First-principles data

crystal	system	functional	remark	TS Ta···I distance (bond cleavage) [Å]	net atomic Bader charges summed over the adsorbate in the transition state [e]	ΔZPE‡ (forward) [eV]
TaI5(ads) → TaI4(ads) + I(ads) on TaSi2(10-12) (Si termination, Si precoverage 11.8 nm⁻²)	periodic surface cell of 1.53 square nanometres	rev-vdW-DF2	the saddle has no imaginary mode on a rigid slab	3.50	-0.42	-0.01